Simulation summary

We ran r2SCAN with HSE06 band edges on a Nb atom occupying a Mo lattice site (Nb_Mo) in tetragonal strontium magnesium molybdenum oxide and found that its zero phonon line (electron capture at charge 0) is 2.64 eV, its relaxation energy (electron capture at charge 0) is 1.02 eV, its mean phonon energy (electron capture at charge 0) is 50 meV, its lower bound on the Huang Rhys factor (electron capture at charge 0) is 20.5, its classical barrier to nonradiative capture (electron capture at charge 0) is 0.64 eV and its emission peak if radiative (electron capture at charge 0) is 1.62 eV.